Compound & Method & Remark & Result \\
\hline
melt-quenched amorphous Pb/Si-doped HfO₂ (12 cation % Pb and 5 cation % Si) & r2SCAN & a learned potential made the glass & total dielectric constant (electronic + ionic) 17.501 \\
amorphous As23Se61Te16 & r²SCAN+rVV10 & a learned potential made the glass & static dielectric constant (electronic + ionic) 14.2 \\
amorphous In87Ge13 oxide & r2SCAN & a learned potential made the glass & total dielectric constant (electronic + ionic) 14.573 \\
melt-quenched amorphous germanium-arsenic-selenium (28 at.% Ge, 37 at.% As and 35 at.% Se) & r2SCAN & a learned potential made the glass & total dielectric constant (electronic + ionic) 14.496 \\
melt-quenched amorphous arsenic-selenium-sulfur (7 at.% As, 73 at.% Se and 20 at.% S) & r2SCAN & a learned potential made the glass & total dielectric constant (electronic + ionic) 7.452 \\
amorphous Si66C26H8 at 2.214 g/cm³ & r2SCAN & a learned potential made the glass & total dielectric constant (electronic + ionic) 12.481 \\
melt-quenched amorphous tin-antimony-selenium (9 at.% Sn, 16 at.% Sb and 75 at.% Se) & r²SCAN+rVV10 & a learned potential made the glass & static dielectric constant (electronic + ionic) 19.4 \\
melt-quenched amorphous germanium-tellurium (35 at.% Ge and 65 at.% Te) & r2SCAN & a learned potential made the glass & total dielectric constant (electronic + ionic) 28.086 \\
melt-quenched amorphous germanium-antimony-selenium (33 at.% Ge, 20 at.% Sb and 47 at.% Se) & r2SCAN & a learned potential made the glass & total dielectric constant (electronic + ionic) 25.774 \\
amorphous Al60Hf26Sr14 oxide & r2SCAN & a learned potential made the glass & total dielectric constant (electronic + ionic) 10.830 \\
melt-quenched amorphous Ti-La-O (cation ratio Ti:La = 67:33) & r2SCAN & a learned potential made the glass & total dielectric constant (electronic + ionic) 28.275 \\
amorphous Ga85Si15 oxide & r2SCAN & a learned potential made the glass & total dielectric constant (electronic + ionic) 10.721 \\